Calculated properties

HSE06 hybrid DFT predicts that BeCN$_{2}$ in I$\bar{4}$m2 (+4.5% biaxial (001) strain at constant perpendicular cell length) has a calculated bandgap of 5.23 eV.
MACE-MPA-0 (machine-learned potential) gives Rb$_{2}$V$_{2}$Br$_{3}$Cl$_{3}$ in Pm (remark: not the ground state) a maximum phonon frequency at Γ (simulation cell) of 259.6 cm^-1 and an energy of mixing ΔE$_{mix}$ (reference states: RbVBr$_{3}$ and RbVCl$_{3}$, both in space group P63/mmc) of 1.802 meV/atom.
r2SCAN meta-GGA predicts that MnFe$_{2}$ZnN (manganese iron zinc nitride) in P4/mmm (+2% biaxial (110) strain at constant perpendicular cell length) (remark: without LO-TO splitting) has a maximum zone-center phonon frequency (no LO-TO splitting) of 690 cm^-1.
HSE06 hybrid DFT predicts that Mg$_{4}$ZnSe$_{5}$ (magnesium zinc selenide) in I$\bar{4}$m2 has a calculated direct gap E$_{g}$,dir of 3.284 eV and a hole conductivity effective mass (directional harmonic mean) of 0.545 m_e.
SevenNet-0 (machine-learned potential) predicts that MgSc$_{2}$CAs in P4/mmm has an average volume per atom of 17.0 Å^3/atom.
r2SCAN meta-GGA gives LaY$_{2}$NC$_{2}$ in P$\bar{3}$m1 (+1% (0001) biaxial strain) a mean density of states in a window of roughly ±0.2 eV centred on E$_{F}$ of 1.055 states/eV per atom, a total energy per atom referenced to zero strain of 2.628 meV/atom and a mean in-plane stress σ$_{∥}$ (positive = tensile) of 2.330 GPa.
PET-MAD-S 1.6 (machine-learned potential) predicts that the Ba-In-Ga compound BaInGa$_{3}$ in I$\bar{4}$m2 (+1% (001) biaxial strain) has a total energy per atom referenced to zero strain of 1.263 meV/atom and a mean in-plane stress σ$_{∥}$ (positive = tensile) of 0.829 GPa.
r2SCAN+D3(BJ)-ATM predicts that CaBiSbTiO6 in R3 has a hole conductivity effective mass (directional harmonic mean) of 4.425 m_e and a maximum phonon frequency at Γ (simulation cell) of 680.7 cm^-1.
r2SCAN meta-GGA gives V$_{7}$Ge (vanadium germanide) in Pm$\bar{3}$ a formation energy per atom of -0.21 eV/atom.
r2SCAN meta-GGA predicts that LaGe$_{2}$TaO$_{8}$ in I$\bar{4}$ (remark: without LO-TO splitting) has a maximum zone-center phonon frequency (no LO-TO splitting) of 793 cm^-1.
SOGGA gives Ba$_{2}$LaAsO$_{6}$ in Fm$\bar{3}$m a G$_{Hill}$ of 62.94 GPa, an aggregate Young's modulus Y (VRH) of 164.5 GPa, a stiffness matrix element C11 of 271.0 GPa, a stiffness matrix element C12 of 77.35 GPa and a stiffness matrix element C44 of 46.85 GPa.
PET-OMat-S (machine-learned potential) gives the Ni-Au-Pd compound NiAu$_{5}$Pd$_{2}$ in C222 a bulk modulus of 149 GPa.